Calculated properties

| Crystal | Symmetry | System | Functional | Remark | Defect formation energy E^f for a mid-gap Fermi level [eV] | Favored charge state for the Fermi level at the gap center [e] |
|---|---|---|---|---|---|---|
| ZnInGaO<sub>4</sub> | R3m | Ge at the Zn position, each chemical potential set to the energy per atom of the pure element | r2SCAN with HSE06 band edges | not checked against measurements | -1.94 | 2 |